r2SCAN+rVV10 predicts that SrLa2Te4 [I-42d] has a formation enthalpy of -1.9 eV atom⁻¹.

r²SCAN predicts that Th2NiRu [P21/m] has a formation enthalpy of -0.5 eV atom⁻¹.

r2SCAN+rVV10 predicts that Ca2Au3Pb2 [R-3m] has a formation enthalpy of -0.6 eV atom⁻¹.

r2SCAN+rVV10 predicts that PbS [Cmcm] has a formation enthalpy of -0.7 eV atom⁻¹. Experiment gives PbS (Fm-3m) a formation enthalpy of -100.4 kJ/mol (298 K).

r²SCAN predicts that HfTaPd6 [P63/mmc] has a formation enthalpy of -0.7 eV atom⁻¹.

r2SCAN+rVV10 predicts that La4AgO7 [C2/m] has a formation enthalpy of -3.2 eV atom⁻¹.

r²SCAN predicts that CaCu3Mn3RuO12 [R-3] has a formation enthalpy of -1.7 eV atom⁻¹.

HSE gives La8YSc7O24 [P-1] a formation enthalpy of -3.7 eV atom⁻¹.

r2SCAN+U+rVV10 predicts that manganese tungstate [P2/c] has a formation enthalpy of -2.3 eV atom⁻¹. Experiment gives it a formation enthalpy of -1305 kJ/mol (monoclinic, 298 K).

r2SCAN+rVV10 predicts that LiSbS [P4/nmm] has a formation enthalpy of -0.8 eV atom⁻¹.

r²SCAN predicts that PdPt4 [Immm] has a formation enthalpy of 0.0 eV atom⁻¹.

HSEsol gives Ag8Ga8Te7SeS8 [P1] a formation enthalpy of -0.5 eV atom⁻¹.